Task: estimate the LDA + Landauer transport result for manganese at the Σ17 (530) symmetric grain boundary with tilt axis [001] in body-centred cubic molybdenum (Mo-site substitution, solute areal density 1.15 nm⁻²) (remark: the same calculation in r2SCAN missed its lab check on pure metals' clean boundaries; what a magnetic solute adds depends strongly on the functional; the functionals differ on the solute's moment; may not be converged; its magnetic state is unsure).
Answer: specific resistance for spin-up electrons 1.54 fΩ m² and RA of the spin-down channel alone 1.54 fΩ m²

Task: estimate the r2SCAN + Landauer transport result for Ni-site Mn in the Σ5 (210)/[001] symmetric tilt GB of NiAl with the CsCl structure (5.45 solute atoms/nm²) (remark: this method missed its lab check on pure metals' clean boundaries; the solute changed the boundary's structure; what a magnetic solute adds depends strongly on the functional; may not be converged).
Answer: specific resistance for spin-up electrons 1.59 fΩ m² and RA of the spin-down channel alone 2.47 fΩ m²